When trigonal VW2Se6 (P-31m) is calculated with DFT (LDA), the energy of formation is -0.5 eV/atom.
When Zn3Al2S5Se (R3) is calculated with hybrid DFT (HSE06), the energy of formation is -1.0 eV/atom.
We ran DFT (LDA) on Ta2SnS2Se4 (P3m1) and found that its energy of formation is -0.6 eV/atom.
We ran r²SCAN+rVV10 on tetragonal Ba2Li2STeF2 (P4mm) and found that its energy of formation is -2.7 eV/atom.
We ran MACE-MPA-0 (machine-learned potential) on orthorhombic Nb2Se5 (Pmma) and found that its energy of formation is -0.4 eV/atom.
When monoclinic Pt3TiTeSe7 (Cm) is calculated with BEEF-vdW (remark: doubtful: it relaxed to a cell whose proportions differ from the given one's by over 8%), the energy of formation is -0.5 eV/atom.
When tetragonal Ba2Sr4TiO8 (I4/mmm) is calculated with DFT (r2SCAN), the energy of formation is -3.0 eV/atom.
We ran rev-vdW-DF2 on monoclinic Al4Ge4Te3S (Pm) and found that its energy of formation is -0.4 eV/atom.
When monoclinic Ti2Cr2C3 (C2/m) is calculated with DFT (r2SCAN), the energy of formation is -0.5 eV/atom.
We ran MACE-MPA-0 (machine-learned potential) on rhombohedral BaCuGe2 (R-3m) and found that its energy of formation is -0.3 eV/atom.
We ran MACE-MPA-0 (machine-learned potential) on rhombohedral Ca2AgPt3 (R-3m) and found that its energy of formation is -0.8 eV/atom.
We ran hybrid DFT (HSE06) on orthorhombic BaAg2HfSe4 (I222) and found that its energy of formation is -1.2 eV/atom.